amorphous phase of In-Ga-Zn-O with 1:1:4 cation stoichiometry, O atom (bonded to 3 In and 1 Zn; 3.87 Å from the defect) at interstitial H (charge -1; as H on metal; nearest metals In at 1.8 Å, Ga at 2.4 Å, Zn at 2.6 Å, Zn at 2.7 Å and Ga at 3.3 Å) by r²SCAN (remark: not checked against measurements; a learned potential made the glass; usually not the lowest form at this charge; without the cell's charged background, about 0.2 eV higher per unit of positive charge; with the core hole its sign may differ) -> initial-state O 1s core-level shift (CLS) from the mean O binding energy in the defect-free film 0.05 eV, initial-state O 1s core-level binding energy shift relative to the same atom in the defect-free structure 0.03 eV
anatase polymorph of TiO2 with 1 O-site vacancy and substitution of 1 Ti by Pb per 8 formula units, lowest arrangement found, stress-free, space group Cm, the ideal anatase cell's axes a ≤ b by PBEsol (remark: the same calculation in PBEsol on the r2SCAN+rVV10 structure missed its lab check; the anatase cell is partly reconstructed) -> electronic dielectric constant along a 6.34, high-frequency relative permittivity ε_∞ in the b direction 5.63, electronic (ion-clamped) permittivity along c 5.79
adsorbed H2 on an unsupported WSe2 monolayer, coverage 0.66 per nm², intact by ωB97M-V//r2SCAN+rVV10 (remark: not checked against measurements) -> electronic adsorption energy ΔE_ads, exothermic negative -0.05 eV
the aqueous cleavage of the Si-N bond of Si(NHSiH3)2(OH)-NHSiH3 (a cluster model of silicon nitride) by HF, 3 further explicit waters, etchant at 1 mol/L, associative path by ωB97M-V/C-PCM//B3LYP-D4 (remark: this method missed its lab check; the change with temperature is unreliable; ωB97M-V's Si-N barriers are far below those from measured etch rates) -> log₁₀(k_TST/s⁻¹) per bond (80 °C, [etchant] = 1 M) 3.2
a-InZnO (In:Zn = 1:3), Zn atom (bonded to 3 O; to 4 O without the defect; 2.70 Å from the defect) at interstitial H (charge -1; as a hydroxyl; nearest metals Zn at 2.3 Å, Zn at 2.4 Å, In at 2.7 Å, Zn at 2.7 Å and Zn at 2.8 Å) by r²SCAN (remark: such values missed their lab check; a learned potential made the glass; it may ionize in a larger cell; metals trap two of the electrons, and in HSE06 such forms are almost never as stable as charge +1) -> C_Q (e²qQ/h) of ⁶⁷Zn 22.7 MHz, η (EFG) 0.34
Ru Σ7 (0001) twist GB (hcp) with Al, one solute atom per 1.33 nm² by r²SCAN (remark: only its sign was checked against measurements) -> change in ideal work of separation per segregant atom, Rice-Wang thermodynamic model, segregant at its most favourable site on either fracture surface (negative if embrittling) -0.54 eV, change in the Griffith work of interfacial separation due to the solute (most stable site on either fracture surface) -0.07 J/m2
Rh(SiH3)(CO)2⁻ + CO channel of dissociative attachment to Rh(SiH3)(CO)3 in the gas phase by ωB97M-V//ωB97X-D3(BJ) (remark: not checked against measurements) -> minimum energy thermochemically required for the reaction at 0 K -0.24 eV
surface-hydroxylated m-HfO2(-111) (2.3 OH_t and 2.3 OH_br per nm²), surface Hf atom (bonded to 7 O; 1.9 Å below the adsorbate-free surface's top heavy atom) beside reacted F2 (split into 2 × F (on Hf)), coverage 0.76 per nm² by HSE06 ΔSCF on r2SCAN+rVV10 geometries (remark: its lab check passed, but had no case like this; other products may be lower; less sure for a transition metal in a compound) -> E_B(Hf 4f7/2) − E_B(substrate Hf 4f7/2) 0.29 eV
a-InGaO (In:Ga = 1:1), In atom (with a share of the trapped electrons; neighbours O at 2.11, 2.16, 2.24, 2.25 and 2.28 Å; nearest metal In at 2.91 Å; 2.39 Å from the defect) at an O vacancy holding one H (charge -1; as H on metal; the missing O was bonded to 3 In and 1 Ga; nearest metals In at 2.0 Å, Ga at 2.1 Å, In at 2.2 Å, In at 2.4 Å and Ga at 3.2 Å) by r2SCAN ΔSCF (remark: not checked against measurements; a learned potential made the glass; it may ionize in a larger cell; metals trap two of the electrons, and in HSE06 such forms are almost never as stable as charge +1; without the cell's charged background, about 0.2 eV higher per unit of positive charge) -> indium 3d core-level binding energy minus its mean value in the film without defects -0.57 eV
AlN(10-10) (clean surface), Cl atom (bonded to Hf, and to Al of the surface; one of 4 alike) of intact adsorbed HfCl4, coverage 1.08 per nm² by r2SCAN ΔSCF on r2SCAN+rVV10 geometries (remark: not checked against measurements) -> chemical shift ΔE_b of the chlorine 2p3/2 binding energy relative to chlorine bonded to hafnium in HfCl4 vapour -1.64 eV, initial-state component of the Cl 2p3/2 binding energy shift with respect to Cl bound to Hf in gaseous HfCl4 -0.37 eV, screening term in ΔE_B(Cl 2p3/2) relative to Hf-bound Cl in HfCl4(g) -1.27 eV
clean CoSi2(111) surface with Si–Co–Si trilayer termination, surface Co atom (bonded to 7 Si, and to C of the adsorbate; 0.4 Å below the adsorbate-free surface's top heavy atom) beside reacted EtCOOH (split into C3H5O (on Co and Si) and OH (on Si)), coverage 0.91 per nm² by PBEsol ΔSCF on r2SCAN+rVV10 geometries (remark: its lab check passed, but had no case like this; other products may be lower) -> E_B(Co 2p3/2) − E_B(substrate Co 2p3/2) 0.36 eV
amorphous phase of In-Ga-Zn-O with 5:1:3 cation stoichiometry, O atom (of a hydroxyl; neighbours In at 2.25 Å (which has 6 O), In at 2.33 Å (5 O), In at 2.42 Å (6 O); H at 0.988 Å; 0.99 Å from the defect) at interstitial H (charge -1; as a hydroxyl; nearest metals Zn at 2.6 Å, In at 2.8 Å, In at 2.9 Å, In at 3.1 Å and In at 3.1 Å) by r²SCAN (remark: such values missed their lab check; a learned potential made the glass; metals trap two of the electrons, and in HSE06 such forms are almost never as stable as charge +1; includes a lasting rearrangement of the glass) -> C_Q(¹⁷O) -4.83 MHz, η (EFG) 0.75